First-principles data

(101)-oriented α-cristobalite SiO2 with a single-silanol surface concentration of 4.9 × 10¹⁴ cm⁻², surface O atom (bonded to Si, and to Si of the adsorbate; 0.1 Å above the adsorbate-free surface's top heavy atom) beside the adsorbed product of the step O-SiMe2(NMe2)* + iPrOH → O-SiMe2(OiPr)* + HNMe2 (earlier: SiMe2(NMe2)2 binds at O-H and loses NMe2 as HNMe2), surface concentration Γ = 0.61 nm⁻² / PBEsol ΔSCF on r2SCAN+rVV10 geometries (remark: its lab check passed, but had no case like this; the product may have lower forms) / core-level O 1s binding energy (from the vacuum level of the adsorbate-free surface, calibrated to one measured line) 537.88 eV / core-level O 1s binding-energy shift (relative to the substrate's own line) -0.06 eV